Crystal & Symmetry & Functional & Result \\
\hline
Ca2SCl2 & P-3m1, #164 & rVV10 & bulk modulus B_0 29 GPa \\
La3FeBi & R3m, #160 & MACE-MPA-0 (machine-learned potential) & volume 29.8 A^3/atom \\
Pd3Al & Immm, #71 & r2SCAN+rVV10 & mean density of states in a window of roughly ±0.4 eV centred on E_F 0.505 states/eV per atom \\
Ti4CoAg & P4/mmm, #123 & GGA-PBEsol & bulk modulus B_0 140 GPa \\